Simulation summary

| Compound | System | Theory | Remark | Result |
|---|---|---|---|---|
| short-circuited Ru(0001)/wurtzite Al0.86Sc0.14N(0001)/Ru(0001) capacitor | 8 cation planes thick, ordered alloy with zigzag chains of the rarer cation, hcp Ru strained to fit the film, abrupt single-domain model, planes counted from the interface that the polarization points away from | r2SCAN+rVV10 | not checked against measurements | Bader charge averaged over the cations in cation plane 1 2.31 e; Bader charge averaged over the cations in cation plane 2 2.32 e; Bader charge averaged over the cations in cation plane 3 2.32 e; Bader charge averaged over the cations in cation plane 4 2.32 e; Bader charge averaged over the cations in cation plane 5 2.32 e; Bader charge averaged over the cations in cation plane 6 2.32 e |
| polar orthorhombic Hf0.5Zr0.5O2(111) thin film (space group Pca2_1) with nickel (111) top and bottom electrodes shorted together | single-domain ordered-alloy slab with 6 cation planes, face-centered cubic nickel strained to match it, abrupt contacts, P = 0 for cubic fluorite, planes indexed in the direction of P | r2SCAN+rVV10 | not checked against measurements | Bader charge averaged over the cations in cation plane 1 2.58 e; Bader charge averaged over the cations in cation plane 2 2.67 e; Bader charge averaged over the cations in cation plane 3 2.67 e; Bader charge averaged over the cations in cation plane 4 2.67 e; Bader charge averaged over the cations in cation plane 5 2.67 e; Bader charge averaged over the cations in cation plane 6 2.52 e |
| ferroelectric t-PbTiO3(001) (P4mm) between (001)-oriented vanadium plates with no voltage across them | 16 cation planes thick, ending in TiO2 below and PbO above, bcc V strained to fit the film, abrupt single-domain model, polarized away from the top interface, planes counted from the interface that the polarization points away from | r2SCAN+rVV10 | not checked against measurements; the electrode is strained by up to 7.9% | Bader charge averaged over the cations in cation plane 1 1.24 e; Bader charge averaged over the cations in cation plane 2 2.28 e; Bader charge averaged over the cations in cation plane 3 1.42 e; Bader charge averaged over the cations in cation plane 4 2.28 e; Bader charge averaged over the cations in cation plane 5 1.43 e; Bader charge averaged over the cations in cation plane 6 2.28 e |
| orthorhombic (Pca2_1) HfO2(001) ferroelectric capacitor with O-terminated RuO2(100) electrodes at zero bias | 8 cation planes thick, rutile RuO2 strained to fit the film, abrupt single-domain model, polarization counted from cubic fluorite, planes counted from the interface that the polarization points away from | r2SCAN+rVV10 | not checked against measurements; an electrode reconstructed | Bader charge averaged over the cations in cation plane 1 2.64 e; Bader charge averaged over the cations in cation plane 2 2.66 e; Bader charge averaged over the cations in cation plane 3 2.66 e; Bader charge averaged over the cations in cation plane 4 2.66 e; Bader charge averaged over the cations in cation plane 5 2.66 e; Bader charge averaged over the cations in cation plane 6 2.65 e |
| a shorted capacitor of wurtzite Al0.67Sc0.33N (0001) between Mo(110) electrodes | 8 cation planes thick, ordered alloy with zigzag chains of the rarer cation, bcc Mo strained to fit the film, abrupt single-domain model, with 1 N added for each outermost cation at its top interface, polarized away from the top interface, planes counted from the interface that the polarization points away from | r2SCAN+rVV10 | not checked against measurements; an electrode reconstructed | Bader charge averaged over the cations in cation plane 1 2.23 e; Bader charge averaged over the cations in cation plane 2 2.23 e; Bader charge averaged over the cations in cation plane 3 2.22 e; Bader charge averaged over the cations in cation plane 4 2.22 e; Bader charge averaged over the cations in cation plane 5 2.23 e; Bader charge averaged over the cations in cation plane 6 2.22 e |
| short-circuited TaN(111)/wz-Al0.75Sc0.25N(0001)/TaN(111) heterostructure with each electrode terminated by its N plane | 8-cation-plane alloy film, zigzag-chain minority-cation order, TaN (rock salt) strained to match, abrupt contacts, single-domain state, planes indexed from the contact P points away from | r2SCAN+rVV10 | not checked against measurements; an electrode reconstructed | Bader charge averaged over the cations in cation plane 1 2.27 e; Bader charge averaged over the cations in cation plane 2 2.26 e; Bader charge averaged over the cations in cation plane 3 2.26 e; Bader charge averaged over the cations in cation plane 4 2.26 e; Bader charge averaged over the cations in cation plane 5 2.26 e; Bader charge averaged over the cations in cation plane 6 2.26 e |
| short-circuited Ru(0001)/Hf0.5Zr0.5O2(111)/Ru(0001) capacitor with a polar Pca2_1 film | 6 cation planes thick, ordered alloy, hcp Ru strained to fit the film, abrupt single-domain model, polarization counted from cubic fluorite, polarized from bottom to top, with one O vacancy just under cation plane 2 from the bottom (by its place in the cubic fluorite), on a site that is fourfold in the bulk, one per 45 Å², neutral cell, planes counted from the interface that the polarization points away from | r2SCAN+rVV10 | not checked against measurements | Bader charge averaged over the cations in cation plane 1 2.48 e; Bader charge averaged over the cations in cation plane 2 2.63 e; Bader charge averaged over the cations in cation plane 3 2.67 e; Bader charge averaged over the cations in cation plane 4 2.67 e; Bader charge averaged over the cations in cation plane 5 2.67 e; Bader charge averaged over the cations in cation plane 6 2.49 e |
| short-circuited TaC(111)/wz-GaN(0001)/TaC(111) heterostructure with each electrode terminated by its C plane | 8 cation planes thick, rock-salt TaC strained to fit the film, single domain, planes counted from the interface that the polarization points away from | r2SCAN+rVV10 | not checked against measurements; an interface reacted | Bader charge averaged over the cations in cation plane 1 1.27 e; Bader charge averaged over the cations in cation plane 2 1.61 e; Bader charge averaged over the cations in cation plane 3 1.62 e; Bader charge averaged over the cations in cation plane 4 1.62 e; Bader charge averaged over the cations in cation plane 5 1.62 e; Bader charge averaged over the cations in cation plane 6 1.62 e |
| orthorhombic (Pca2_1) Hf0.5Zr0.5O2(001) ferroelectric capacitor with Ti-terminated TiN(111) electrodes at zero bias | 8 cation planes thick, ordered alloy, rock-salt TiN strained to fit the film, abrupt single-domain model, polarization counted from cubic fluorite, with 1/6 O removed for each outermost cation at its top interface, polarized away from the top interface, planes counted from the interface that the polarization points away from | r2SCAN+rVV10 | not checked against measurements; the film became distorted at an interface | Bader charge averaged over the cations in cation plane 1 2.11 e; Bader charge averaged over the cations in cation plane 2 2.67 e; Bader charge averaged over the cations in cation plane 3 2.67 e; Bader charge averaged over the cations in cation plane 4 2.67 e; Bader charge averaged over the cations in cation plane 5 2.67 e; Bader charge averaged over the cations in cation plane 6 2.63 e |
| a shorted capacitor of wurtzite AlN (0001) between Nb(110) electrodes | 8 cation planes thick, bcc Nb strained to fit the film, abrupt single-domain model, planes counted from the interface that the polarization points away from | r2SCAN+rVV10 | not checked against measurements | Bader charge averaged over the cations in cation plane 1 2.39 e; Bader charge averaged over the cations in cation plane 2 2.40 e; Bader charge averaged over the cations in cation plane 3 2.40 e; Bader charge averaged over the cations in cation plane 4 2.40 e; Bader charge averaged over the cations in cation plane 5 2.40 e; Bader charge averaged over the cations in cation plane 6 2.40 e |
| short-circuited Mo(110)/ZrO2(001)/Mo(110) capacitor with a polar Pca2_1 film | 4 cation planes thick, bcc Mo strained to fit the film, abrupt single-domain model, polarization counted from cubic fluorite, polarity named as it started, planes counted from the interface that the polarization points away from | r2SCAN+rVV10 | not checked against measurements; the film didn't stay uniform, so its phase and any polarization are only the starting ones | Bader charge averaged over the cations in cation plane 1 2.44 e; Bader charge averaged over the cations in cation plane 2 2.68 e; Bader charge averaged over the cations in cation plane 3 2.67 e; Bader charge averaged over the cations in cation plane 4 2.29 e |
| short-circuited TiN(111)/wz-AlN(0001)/TiN(111) heterostructure with each electrode terminated by its Ti plane | 10 cation layers, rock-salt TiN strained to match the film, abrupt interfaces, single domain, layers numbered along the polarization direction | r2SCAN+rVV10 | not checked against measurements | Bader charge averaged over the cations in cation plane 1 2.39 e; Bader charge averaged over the cations in cation plane 2 2.40 e; Bader charge averaged over the cations in cation plane 3 2.40 e; Bader charge averaged over the cations in cation plane 4 2.40 e; Bader charge averaged over the cations in cation plane 5 2.40 e; Bader charge averaged over the cations in cation plane 6 2.40 e |
| short-circuited capacitor of tetragonal P4mm BaTiO3(001) with Rh-terminated RhAl(001) electrodes | 17 cation-containing layers counted from one interface to the other in the polarization direction, BaO facing the electrodes, RhAl of CsCl type strained into registry with the film, atomically abrupt, monodomain | r2SCAN+rVV10 | not checked against measurements; the electrode is strained by up to 5.7% | Bader charge averaged over the cations in cation plane 1 1.47 e; Bader charge averaged over the cations in cation plane 2 2.27 e; Bader charge averaged over the cations in cation plane 3 1.56 e; Bader charge averaged over the cations in cation plane 4 2.28 e; Bader charge averaged over the cations in cation plane 5 1.56 e; Bader charge averaged over the cations in cation plane 6 2.29 e |
| short-circuited metal-insulator-metal stack (metal: Al(111), insulator: wurtzite Al0.67Sc0.33N(0001)) | 8 cation planes thick, ordered alloy with zigzag chains of the rarer cation, fcc Al strained to fit the film, abrupt single-domain model, with 1 N removed and 1 O added for each outermost cation at its top interface, polarized toward the top interface, planes counted from the interface that the polarization points away from | r2SCAN+rVV10 | not checked against measurements; an electrode reconstructed | Bader charge averaged over the cations in cation plane 1 2.22 e; Bader charge averaged over the cations in cation plane 2 2.23 e; Bader charge averaged over the cations in cation plane 3 2.23 e; Bader charge averaged over the cations in cation plane 4 2.23 e; Bader charge averaged over the cations in cation plane 5 2.23 e; Bader charge averaged over the cations in cation plane 6 2.23 e |
| ferroelectric t-PbTiO3(001) (P4mm) between (001)-oriented aluminum plates with no voltage across them | 17 cation planes thick, ending in TiO2, fcc Al strained to fit the film, abrupt single-domain model, planes counted from the interface that the polarization points away from | r2SCAN+rVV10 | not checked against measurements | Bader charge averaged over the cations in cation plane 1 2.18 e; Bader charge averaged over the cations in cation plane 2 1.42 e; Bader charge averaged over the cations in cation plane 3 2.27 e; Bader charge averaged over the cations in cation plane 4 1.42 e; Bader charge averaged over the cations in cation plane 5 2.28 e; Bader charge averaged over the cations in cation plane 6 1.42 e |
| short-circuited Ru(0001)/HfO2(111)/Ru(0001) capacitor with a polar Pca2_1 film | 6 cation planes thick, hcp Ru strained to fit the film, abrupt single-domain model, polarization counted from cubic fluorite, polarized from bottom to top, with one O vacancy in the outermost layer at the top interface, one per 45 Å², neutral cell, planes counted from the interface that the polarization points away from | r2SCAN+rVV10 | not checked against measurements | Bader charge averaged over the cations in cation plane 1 2.57 e; Bader charge averaged over the cations in cation plane 2 2.66 e; Bader charge averaged over the cations in cation plane 3 2.66 e; Bader charge averaged over the cations in cation plane 4 2.66 e; Bader charge averaged over the cations in cation plane 5 2.66 e; Bader charge averaged over the cations in cation plane 6 2.40 e |
| short-circuited SrVO3/PbTiO3/SrVO3 (001) capacitor with a tetragonal P4mm film and SrO-terminated electrodes | 17 cation planes thick, ending in TiO2, cubic perovskite SrVO3 strained to fit the film, abrupt single-domain model, planes counted from the interface that the polarization points away from | r2SCAN+rVV10 | not checked against measurements | Bader charge averaged over the cations in cation plane 1 2.30 e; Bader charge averaged over the cations in cation plane 2 1.43 e; Bader charge averaged over the cations in cation plane 3 2.31 e; Bader charge averaged over the cations in cation plane 4 1.43 e; Bader charge averaged over the cations in cation plane 5 2.31 e; Bader charge averaged over the cations in cation plane 6 1.44 e |
| a shorted capacitor of wurtzite AlN (0001) between C-ended TiC(111) electrodes | 8 cation planes thick, rock-salt TiC strained to fit the film, abrupt single-domain model, planes counted from the interface that the polarization points away from | r2SCAN+rVV10 | not checked against measurements | Bader charge averaged over the cations in cation plane 1 2.39 e; Bader charge averaged over the cations in cation plane 2 2.39 e; Bader charge averaged over the cations in cation plane 3 2.40 e; Bader charge averaged over the cations in cation plane 4 2.40 e; Bader charge averaged over the cations in cation plane 5 2.40 e; Bader charge averaged over the cations in cation plane 6 2.40 e |
| short-circuited Hf(0001)/wurtzite Al0.75Sc0.25N(0001)/Hf(0001) capacitor | 8 cation planes thick, ordered alloy with zigzag chains of the rarer cation, hcp Hf strained to fit the film, single domain, planes counted from the interface that the polarization points away from | r2SCAN+rVV10 | not checked against measurements; an interface reacted | Bader charge averaged over the cations in cation plane 1 1.15 e; Bader charge averaged over the cations in cation plane 2 2.24 e; Bader charge averaged over the cations in cation plane 3 2.26 e; Bader charge averaged over the cations in cation plane 4 2.26 e; Bader charge averaged over the cations in cation plane 5 2.26 e; Bader charge averaged over the cations in cation plane 6 2.26 e |
| a shorted capacitor of wurtzite Al0.67Sc0.33N (0001) between Ti-ended TiN(111) electrodes | 8 cation planes thick, ordered alloy with zigzag chains of the rarer cation, at +2% biaxial strain, rock-salt TiN strained to fit the film, abrupt single-domain model, planes counted from the interface that the polarization points away from | r2SCAN+rVV10 | not checked against measurements | Bader charge averaged over the cations in cation plane 1 2.13 e; Bader charge averaged over the cations in cation plane 2 2.23 e; Bader charge averaged over the cations in cation plane 3 2.23 e; Bader charge averaged over the cations in cation plane 4 2.23 e; Bader charge averaged over the cations in cation plane 5 2.23 e; Bader charge averaged over the cations in cation plane 6 2.23 e |
| short-circuited RhAl(001)/wz-Al0.67Sc0.33N(0001)/RhAl(001) heterostructure with each electrode terminated by its Al plane | 8 cation planes thick, ordered alloy with zigzag chains of the rarer cation, CsCl-type RhAl strained to fit the film, abrupt single-domain model, planes counted from the interface that the polarization points away from | r2SCAN+rVV10 | not checked against measurements; the electrode is strained by up to 5.3% | Bader charge averaged over the cations in cation plane 1 2.20 e; Bader charge averaged over the cations in cation plane 2 2.22 e; Bader charge averaged over the cations in cation plane 3 2.22 e; Bader charge averaged over the cations in cation plane 4 2.22 e; Bader charge averaged over the cations in cation plane 5 2.22 e; Bader charge averaged over the cations in cation plane 6 2.22 e |
| short-circuited metal-insulator-metal stack (metal: Cu(111), insulator: wurtzite GaN(0001)) | MFM stack with abrupt interfaces, single-domain FE of 8 cation layers, FCC copper strained to the FE lattice, first layer at the contact with P directed away from the metal | r2SCAN+rVV10 | not checked against measurements | Bader charge averaged over the cations in cation plane 1 1.59 e; Bader charge averaged over the cations in cation plane 2 1.62 e; Bader charge averaged over the cations in cation plane 3 1.62 e; Bader charge averaged over the cations in cation plane 4 1.62 e; Bader charge averaged over the cations in cation plane 5 1.62 e; Bader charge averaged over the cations in cation plane 6 1.62 e |
| short-circuited capacitor of tetragonal P4mm KNbO3(001) with Ni-terminated NiAl(001) electrodes | 17 cation-containing layers counted from one interface to the other in the polarization direction, NbO2 facing the electrodes, NiAl of CsCl type strained into registry with the film, atomically abrupt, monodomain | r2SCAN+rVV10 | not checked against measurements | Bader charge averaged over the cations in cation plane 1 2.57 e; Bader charge averaged over the cations in cation plane 2 0.83 e; Bader charge averaged over the cations in cation plane 3 2.85 e; Bader charge averaged over the cations in cation plane 4 0.83 e; Bader charge averaged over the cations in cation plane 5 2.86 e; Bader charge averaged over the cations in cation plane 6 0.83 e |
| short-circuited metal-insulator-metal stack (metal: V(110), insulator: wurtzite AlN(0001)) | 8 cation planes thick, bcc V strained to fit the film, abrupt single-domain model, planes counted from the interface that the polarization points away from | r2SCAN+rVV10 | not checked against measurements | Bader charge averaged over the cations in cation plane 1 2.39 e; Bader charge averaged over the cations in cation plane 2 2.40 e; Bader charge averaged over the cations in cation plane 3 2.40 e; Bader charge averaged over the cations in cation plane 4 2.40 e; Bader charge averaged over the cations in cation plane 5 2.40 e; Bader charge averaged over the cations in cation plane 6 2.40 e |